DFT results

TM gives the As2CoRhSr(100) surface [I-4m2] (3.9 Å thick film) a work function of 4.42 eV.